Calculated properties

MnIrGa (P63/mmc), (10-12) surface by r2SCAN → surface energy 1.4 J/m2
tetragonal In5Tl4KSe10 (I4/mcm, No. 140), (211) slab by r2SCAN+rVV10 → surface energy 0.4 J/m2
cubic IrBa2O6 (Fm-3m, No. 225), (111) slab by r2SCAN → surface energy 0.3 J/m2
hexagonal V3FeN4 (P63/mmc, No. 194), (10-11) slab by r2SCAN → surface energy 2.7 J/m2
tetragonal Cu17NiP9 (I-4m2, No. 119), (411) slab, NM calculation by r2SCAN → surface energy 1.0 J/m2
orthorhombic CdTb2S4 (Pnma, No. 62), (110) slab by r2SCAN → surface energy 0.7 J/m2
cubic AgRu15Ti16 (Fm-3m, No. 225), (210) slab by r2SCAN → surface energy 2.8 J/m2
orthorhombic NbKTeO6 (Ima2, No. 46), (011) slab by r2SCAN → surface energy 0.9 J/m2
monoclinic Pd7AgO12 (P2/m, No. 10), (101) slab by r2SCAN → surface energy 1.4 J/m2
SrCaF4 (P4/mmm), (101) surface by r2SCAN → surface energy 0.5 J/m2
monoclinic Ta3ZrN6 (P21/m, No. 11), (10-2) slab by r2SCAN → surface energy 1.5 J/m2
triclinic Sm3Sc(HO2)(SeO4)4(OH)3·4H2O (P1, No. 1), (001) slab by r2SCAN+rVV10 → surface energy 0.3 J/m2
rhombohedral Sn2CaTe4 (R-3m, No. 166), (0001) slab by r2SCAN+rVV10 → surface energy 0.2 J/m2
Li2Ba2AgAsTe2 (P-3m1), (0001) surface by r2SCAN+rVV10 → surface energy 0.3 J/m2
trigonal AgSO3 (silver dithionate) (P321, No. 150), (22-41) slab by r2SCAN+rVV10 → surface energy 0.4 J/m2
CsZr2N3 (I4/mmm), (101) surface by r2SCAN → surface energy 0.9 J/m2
TlIn18Sb5S36 (Pm), (111) surface by r2SCAN (remark: perhaps lowered by a distortion) → surface energy 0.3 J/m2
hexagonal WLa3O6Cl3 (P63/m, No. 176), (21-30) slab by r2SCAN+rVV10 → surface energy 0.8 J/m2
LaC6N9 (Cmcm), (010) surface by r2SCAN → surface energy 0.1 J/m2
orthorhombic ZrSc2Ge3 (Pnma, No. 62), (010) slab by r2SCAN → surface energy 1.1 J/m2
trigonal Hf6ON2 (P-31m, No. 162), (10-10) slab by r2SCAN → surface energy 2.0 J/m2
rhombohedral Ca8Ga12O27 (R3m, No. 160), (11-20) slab by r2SCAN → surface energy 1.3 J/m2
trigonal ordered GaSb0.25As0.75 (P3m1, No. 156), (11-20) slab by r2SCAN+rVV10 → surface energy 0.7 J/m2
monoclinic IrPdO4 (P2/m, No. 10), (10-1) slab by r2SCAN → surface energy 1.0 J/m2
hexagonal Ca2Sr3As3 (P63/mcm, No. 193), (11-20) slab by r2SCAN → surface energy 0.7 J/m2
cubic TiPdSrBaO6 (F-43m, No. 216), (110) slab by r2SCAN → surface energy 1.3 J/m2
monoclinic TcCd8Hg3Te8Se4 (Cm, No. 8), (010) slab by r2SCAN+rVV10 → surface energy 0.3 J/m2
hexagonal Ca3Sr2As3 (P63/mcm, No. 193), (11-21) slab by r2SCAN+rVV10 → surface energy 0.8 J/m2
YCo2B2 (I4/mmm), (105) surface, no spin by r2SCAN → surface energy 2.3 J/m2
cubic MgBi2S4 (Fd-3m, No. 227), (310) slab by r2SCAN → surface energy 0.4 J/m2
monoclinic CdMgSi2P4 (Pc, No. 7), (010) slab by r2SCAN+rVV10 → surface energy 0.9 J/m2
Ti3Ga (I4/mmm), (112) surface by r2SCAN → surface energy 1.9 J/m2